DFT results

intermediate in the aqueous oxidation of the Si-Si bond of SiH(SiH3)F-SiH3 (a cluster model of silicon) by peracetic acid, 3 further explicit waters, etchant at 1 mol/L, multistep oxidation; at this point: adduct
functional: ωB97M-V/SMD//B3LYP-D4
Wiberg bond index (WBI) for the Si-Si bond to the departing group: 0.95
IAO charge on the central Si atom: 0.76 e
IAO partial charge of the leaving silicon atom: 0.34 e
WBI of the newly formed Si–O bond: 0.36

intermediate in the aqueous oxidation of the Si-Si bond of SiH2F-SiH3 (a cluster model of silicon) by peracetic acid, 3 further explicit waters, etchant at 1 mol/L, multistep oxidation; at this point: adduct
functional: ωB97M-V/SMD//B3LYP-D4
Wiberg bond index (WBI) for the Si-Si bond to the departing group: 0.96
IAO charge on the central Si atom: 0.91 e
IAO partial charge of the leaving silicon atom: 0.33 e
WBI of the newly formed Si–O bond: 0.32

first transition state in the aqueous cleavage of the Si-Si bond of SiH2-SiH2 in the ring SiH2(SiH2)3 (a cluster model of amorphous silicon) by OH⁻, 3 further explicit waters, etchant at 1 mol/L, direct path with no adduct; at this point: Si-O forms and Si-Si breaks
functional: ωB97M-V/SMD//B3LYP-D4
Wiberg bond index (WBI) for the Si-Si bond to the departing group: 0.93
IAO charge on the central Si atom: 0.29 e
IAO partial charge of the leaving silicon atom: 0.15 e
bond order (Wiberg) of the nascent Si–O bond: 0.09

the second transition state in the aqueous oxidation of the Si-Si bond of SiF3-Si(SiH3)3 (a cluster model of silicon) by HO2⁻, 3 further explicit waters, etchant at 1 mol/L, multistep oxidation; at this point: 2 Si-O bonds form, Si-Si breaks, O-O breaks and 2 H transfers
functional: ωB97M-V/SMD//B3LYP-D4
Wiberg bond index (WBI) for the Si-Si bond to the departing group: 0.60
IAO charge on the central Si atom: 1.79 e
IAO partial charge of the leaving silicon atom: -0.22 e

intermediate in the aqueous oxidation of the Si-Si bond of Si(SiH3)F2-SiH3 (a cluster model of silicon) by H2O2 with HCl, 3 further explicit waters, etchant at 1 mol/L, its parts already together, multistep oxidation; at this point: adduct
functional: ωB97M-V/SMD//B3LYP-D4
Wiberg bond index (WBI) for the Si-Si bond to the departing group: 0.90
IAO charge on the central Si atom: 1.15 e
IAO partial charge of the leaving silicon atom: 0.32 e
WBI of the newly formed Si–O bond: 0.45

first intermediate in the aqueous cleavage of the Si-Si bond of SiH2(OH)-Si(GeH3)3 (a cluster model of SiGe) by OH⁻, 3 further explicit waters, etchant at 1 mol/L, associative path; at this point: adduct
functional: ωB97M-V/SMD//B3LYP-D4
Wiberg bond index (WBI) for the Si-Si bond to the departing group: 0.87
IAO charge on the central Si atom: 0.95 e
IAO partial charge of the leaving silicon atom: -0.11 e

second transition state in the aqueous cleavage of the Si-Si bond of SiH2(OH)-SiH2BH3⁻ (a cluster model of boron-doped silicon) by HF, 3 further explicit waters, etchant at 1 mol/L, associative path; at this point: Si-Si breaks and H transfer
functional: ωB97M-V/SMD//B3LYP-D4
Wiberg bond index (WBI) for the Si-Si bond to the departing group: 0.38
IAO charge on the central Si atom: 1.26 e
IAO partial charge of the leaving silicon atom: -0.03 e

the transition state in the aqueous oxidation of the Si-Si bond of SiH(SiH3)(OH)-SiH3 (a cluster model of silicon) by H2O2, 3 further explicit waters, etchant at 1 mol/L, one-step oxidation; at this point: 2 Si-O bonds form, Si-Si breaks, O-O breaks and 2 H transfers
functional: ωB97M-V/SMD//B3LYP-D4
Wiberg bond index (WBI) for the Si-Si bond to the departing group: 0.70
IAO charge on the central Si atom: 0.86 e
IAO partial charge of the leaving silicon atom: 0.28 e
bond order (Wiberg) of the nascent Si–O bond: 0.54